DFT results

| Formula | Space group | Case | Method | Remark | Result |
|---|---|---|---|---|---|
| rocksalt-structured MgO/CaO superlattice with (001) interfaces | - | 1 and 1 cation planes in turn, stress-free, space group P4/mmm, pseudocubic axes a ≤ b, single domain at 0 K and fixed strain | DFT (PBEsol) | not checked against measurements; r2SCAN+rVV10 misses the rise in permittivity seen in real (Be,Mg)O films | relative permittivity perpendicular to the layers, evaluated between ±1 MV/cm 41.7; out-of-plane polarisation induced by a field of 1 MV/cm 3.60 μC/cm2; dielectric energy density under a field of 1 MV/cm applied normal to the layers 1.75 J/cm³ |
| ZnCdPt₂ | P4/mmm, tetragonal | - | RPBE + Boltzmann transport with electron-phonon scattering | the same calculation in r2SCAN missed its lab check on Hall coefficients for a constant mean free path | ordinary Hall effect (OHE) coefficient in a weak a-axis magnetic field at 295 K (negative for electrons) 0.018 ×10⁻¹⁰ m³/C; R_H (ordinary, B → 0, B ∥ c, T = 295 K, negative if electron-like) 1.43 ×10⁻¹⁰ m³/C; ordinary R_H at 295 K (low-field limit, directional average, negative if electron-like) 0.490 ×10⁻¹⁰ m³/C; Hall mobility μ_H limited by electron-phonon scattering (T = 295 K, from orientationally averaged quantities) 12 cm2/V·s |
| clean (0001) surface of hexagonal La₂O₃ | - | surface O atom (bonded to 4 La; 1.0 Å below the adsorbate-free surface's top heavy atom) beside the adsorbed product of the step Hf(NMe2)4 → Hf(NMe2)3* + NMe2*, areal coverage of 0.83 per square nanometer | r²SCAN ΔSCF on r²SCAN+rVV10 geometries | its lab check passed, but had no case like this; the substrate's O line converged slowly; the product may have lower forms; a little less sure, as it converged slowly | O 1s core-level shift with respect to the substrate line -0.16 eV; final-state term of ΔE_B(O 1s) relative to the substrate peak 0.11 eV |
| CuCl2(001) | - | reaction Cu* + Cl* + Hhfac(g) → Cu(hfac)* + HCl(g) at a top Cu atom (originally bonded to 4 Cl), 1.67 nm² cell | HSE06-D3(BJ)//r²SCAN+rVV10 | not checked against measurements; a lower magnetic state may exist | reaction energy of the ligand's uptake 1.65 eV |
| reaction Al(C2H5)2(Cp)* → Al(C2H5)(Cp)* + C2H5* on Al/Sc-terminated Al3Sc(111) | - | - | r²SCAN+rVV10//rev-vdW-DF2 | this method puts whole depositions too far uphill | ΔE_rxn (species adsorbed separately) -0.06 eV |
| Ti5Si3 | P63/mcm | Na migration by the vacancy mechanism, on Ti's site, paired with a vacancy of Ti, rich limits set by the pure elements or spontaneous vacancies, ignoring other compounds | r2SCAN meta-GGA | this method missed its lab check; diffusion in real samples may be far faster | Ti-rich activation energy for diffusion via equilibrium vacancies 5.52 eV; Si-rich activation energy for diffusion via equilibrium vacancies 4.22 eV |
| the gas-phase protolysis Ir(CH2CHCH2)(CO)3 + N2H4 → Ir(NH2NH)(CO)3 + CH3CHCH2 | - | - | PBE0-D3(BJ)//ωB97X-D3(BJ) | the same calculation in ωB97M-V missed its lab check on activation energies | H(TS) − H(separated reactants) at 298 K on the singlet (S = 0) surface 49.8 kJ/mol |
| an O vacancy in amorphous InGaZnO4 of low density (5.24 g/cm³) | - | 168-atom sample no. 7 | HISS + transition-state theory with r²SCAN prefactors | a learned potential made the glass; not checked against measurements; corrected for the glass's own relaxation; a lower path may be missing | log₁₀ D_q (cm² s⁻¹), q = +2, at 100 °C -21.3; log₁₀ D_q (cm² s⁻¹), q = +2, at 200 °C -17.0; log₁₀ D_q (cm² s⁻¹), q = +2, at 300 °C -14.2; log₁₀ D_q (cm² s⁻¹), q = +2, at 400 °C -12.2 |
| O vacancy with added F near the amorphous Al₂O₃/amorphous In₃GaZn₂O₈ interface | - | depth in a-Al₂O₃ = 5.2 Å, relative to interface 1 | r2SCAN meta-GGA | one site in one model; a nearby site is lower; a lower state of another sort isn't counted; a lower structure may be missing; not checked against measurements | fluorine binding energy with respect to interstitial F 4.8 Å into amorphous Al₂O₃ (positive = bound), Fermi level at the valence-band maximum of amorphous In₃GaZn₂O₈ 2.10 eV; binding energy (positive if bound) relative to interstitial F 4.8 Å into the amorphous Al₂O₃, Fermi level at mid-gap of amorphous In₃GaZn₂O₈ 2.10 eV; fluorine binding energy with respect to interstitial F 4.8 Å into amorphous Al₂O₃ (positive = bound), Fermi level at the conduction-band minimum of amorphous In₃GaZn₂O₈ 2.10 eV |
| polar orthorhombic (Pca21) Hf₀.₅Zr₀.₅O₂ with La on 18.8% of the cation sites and compensating vacancies on 4.69% of the O sites | - | stress-free, Hf₁₃Zr₁₃La₆O₆₁ SQS supercell, one configuration | DFT (PBEsol) | - | ⟨ε^S⟩, static relative permittivity 26.3; static dielectric constant along the long a axis at fixed strain 25.9; static dielectric constant along b at fixed strain 26.5; static dielectric constant along the polar c axis at fixed strain 26.6 |
| clean Cu(110) | - | reaction aniline → NHPh* + H* (by N-H scission), cell footprint 1.08 nm² | r²SCAN+rVV10 | not checked against measurements | ΔE, separated reactants → adsorbed products, annealed surface -1.65 eV |
| the aqueous conversion of [Ru(C6H4O2)2(H2O)2]⁻ (octahedral, doublet, ligand bound by 4 phenolic O) to [Ru(C6H4O2)2]⁻ (square planar, quartet, ligand bound by 4 phenolic O) | - | balanced by liquid water; ligand, in any protonation state: catecholate | LC-ωPBE-D3(BJ)/SMD//B3LYP-D4 with no outer waters | not checked against measurements | standard Gibbs energy difference (products − reactants) at 25 °C 18.0 kJ/mol |
| wurtzite ZnO | P63mc | Cu on Zn's site next to Si on Zn's site, charge +1, atom: Zn with 4 O at 1.98 to 2.00 Å and 1 Cu at 2.70 Å, 2.7 Å from the defect | r2SCAN meta-GGA | - | ground-state Bader charge of Zn 1.26 e; Zn Bader charge variation ΔQ with respect to the perfect lattice -0.01 e |
| amorphous oxide with a metal composition of In:Ga:Zn = 1:3:2 | - | O atom (bonded to 1 Ga and 3 Zn; 3.54 Å from the defect) at an O vacancy holding one H (charge -1; as H on metal; the missing O was bonded to 1 In and 2 Ga; nearest metals Ga at 1.8 Å, Ga at 2.0 Å, Ga at 2.8 Å, In at 3.0 Å and Zn at 3.3 Å) | r2SCAN meta-GGA | not checked against measurements; a learned potential made the glass; metals trap two of the electrons, and in HSE06 such forms are almost never as stable as charge +1; includes a lasting rearrangement of the glass; without the cell's charged background, about 0.2 eV higher per unit of positive charge; with the core hole its sign may differ | initial-state O 1s core-level binding energy shift relative to the O average in the defect-free film 0.36 eV; initial-state O 1s core-level binding energy shift relative to the same atom in the defect-free structure -0.23 eV |
| amorphous Si₃N₄ surface with 4.3 NH₂ nm⁻² and 4.3 NH nm⁻² | - | reaction Mo(CO)6 → MoC6O6(NH2)* (in which the surface's Si-N bond parts, with what it took from the surface in brackets) at a full inhibitor layer of acetylacetone (enol) (bound by Hacac + NH2* → C5H7O2* + NH3; 3.4 per nm²), less one molecule per cell,, 1.16 nm² supercell, gas pressure 10 Pa | transition-state theory on r²SCAN+rVV10 | not checked against measurements; an unconfirmed saddle; its edge-sharing tetrahedra may be unusually reactive; one patch of a glass that a learned potential made; the product can fall back, so it assumes a further step that takes 1 s; the slab has a lower form; with estimated vibrations | log10 of net reaction events per site per second at 150 °C, disregarding competing reactions -15.0; log10 of net reaction events per site per second at 250 °C, disregarding competing reactions -14.7; log10 of net reaction events per site per second at 350 °C, disregarding competing reactions -14.4 |
| the gas-phase dissociative electron attachment e⁻ + Al(NH2)3 → Al(NH2)2⁻ + NH2 | - | - | ωB97M-V//ωB97X-D3(BJ) | not checked against measurements | thermodynamic energy threshold E_thr at 0 K 3.58 eV |
| (100) face of silicon, 2×1 reconstructed and covered with one hydrogen per dimer atom, after gaining 0.8 HF units per square nanometer | - | recoil ejection of F from the surface, PKA: outermost F with 1 F–Si bond to the surface, E_PKA = 7.33 eV, direction: outward normal, cell: 1.18 nm², temperature: 0 K, one trajectory | r²SCAN molecular dynamics | - | instantaneous E_k of F in the surface-normal direction at 6.47 fs 5.89 eV; instantaneous E_k of F in the surface-normal direction at 13.98 fs 4.03 eV; instantaneous E_k of F in the surface-normal direction at 22.8 fs 2.64 eV; instantaneous E_k of F in the surface-normal direction at 33.3 fs 1.77 eV; instantaneous E_k of F in the surface-normal direction at 45.3 fs 1.31 eV; instantaneous E_k of F in the surface-normal direction at 60.3 fs 1.07 eV |
| gas-phase dissociation SnF4(PMe3) → SnF3(PMe3) + F | - | - | r²SCAN-D4//ωB97X-D3(BJ) | not checked against measurements | D_0 4.87 eV |
| hydroxylated monoclinic ZrO2(-111), with 4.5 bridging OH per nm² | - | reaction O-[C3H9Si]* + HfCl4 → O-HfCl3* + [C3H9Si]Cl at a full inhibitor layer of (dimethylamino)trimethylsilane (bound by SiMe3(NMe2) + H* → SiC3H9* + C2H7N; 3.0 per nm²), 1.33 nm² cell, gas at 10 Pa | transition-state theory on r²SCAN+rVV10 | not checked against measurements; from a constrained structure, not a true saddle; the top may be a constrained point on the way into the layer; with estimated vibrations | log10 of net reaction events per site per second at 150 °C, disregarding competing reactions -7.1; log10 of net reaction events per site per second at 250 °C, disregarding competing reactions -5.7; log10 of net reaction events per site per second at 350 °C, disregarding competing reactions -4.8 |
| R-type MoS₂ homobilayer switching from AbA BcB to AbA CaC stacking by interlayer sliding | - | anion sites in capitals, lowest plane first, at a biaxial strain of +4% | r²SCAN+rVV10 | not checked against measurements | peak interlayer shear stress τ_max 477 MPa; monolayer 2D elastic constant C11 108.7 N/m; monolayer 2D elastic constant C12 28.0 N/m |
| a-SiO₂ with a surface OH coverage of 4.1 per nm² | - | reaction C3H9Si* + H2 → C3H10Si + H* at a full inhibitor layer of hexamethyldisilazane (bound by SiMe3(NHSiMe3) + H* → SiC3H9* + SiC3H11N; 2.8 per nm²), cell footprint 1.45 nm² | r²SCAN+rVV10 | one patch of a glass that a learned potential made; the slab has a lower form | q_B(reacting O, TS) from Bader charge analysis -1.55 e; q_B(reacting Si, TS) from Bader charge analysis 2.95 e |
| Ni adatom on Si-terminated fluorite NiSi2(111) | - | most stable bulk-truncated termination | r2SCAN meta-GGA | this method missed its lab check on pure metals' adatoms; a lower path may exist; this ideal face wouldn't be stable in equilibrium | migration energy 1.58 eV |
| amorphous In-Zn oxide (In:Zn = 1:3) | - | O atom (bonded to 4 Zn at 1.89 to 2.08 Å), defect-free, quenched sample 2 | r2SCAN meta-GGA | such values missed their lab check; a learned potential made the glass | electric quadrupole coupling constant C_Q of the O-17 nucleus -1.87 MHz; asymmetry parameter η of the electric field gradient tensor 0.70 |
| AlN(0001), with NH2 on three in four of the top Al atoms and NH3 on the rest | - | reaction N-H* + MoOF4 → N-MoOF3* + HF, 1.00 nm² cell, gas at 10 Pa | transition-state theory on optB88-vdW//r²SCAN+rVV10 | r2SCAN+rVV10 missed its lab check on sticking probabilities; an unconfirmed saddle; other bonds change too; the polar slab has an unscreened field; the saddle may be that of another motion; with estimated vibrations | log k_b (base 10, backward reaction, s⁻¹) at 250 °C 3.3; log10 of the reactive sticking coefficient at 250 °C -2.0 |